First-principles data

Formula, Symmetry, Theory, Result
orthorhombic ordered Mg0.5Zn0.5Te, Pmn21, r2SCAN+rVV10, m_e* along a 0.15 m₀; m_e*[010] 0.26 m₀; m_e* along c 0.34 m₀
triclinic Ag2AsCl5, P1, r2SCAN + spin-orbit coupling, valence-band spin-splitting energy 5 meV; linear spin-splitting coefficient for holes 0.11 eV Å; magnitude of the conduction-band spin splitting 82 meV
rhombohedral Mn2Fe3Nb(PO4)6, R3, r2SCAN+U, saturation magnetic polarisation J_s 0.13 T
tetragonal Na2SrNpF8, I-4m2, r2SCAN+U, Np local moment 2.65 Bohr magnetons